(112̄0) hexagonal silicon carbide surface (P6₃mc), 4H polytype, 15.4 Å slab, relaxed in the 1×1 cell, cut between atomic planes 1.54 Å apart, with Si and C outermost on both sides
functional: r2SCAN meta-GGA
remark: on a k-mesh that may miss the band edges
theoretical band gap of the slab (with its surface states): 1.29 eV

α-cristobalite SiO₂(101) with a single-silanol density of 4.9 nm⁻², plus 2.5 HCl/nm², recoil ejection of H3O from the surface, 1.63 nm² cell at 0 K, H₃O (no covalent bonds to the surface, O 0.99 Å under the highest atom) kicked as a whole along the outward normal
functional: r2SCAN meta-GGA
remark: on a coarse k-mesh that may miss the band edges
theoretical band gap of the slab (before the kick): 5.60 eV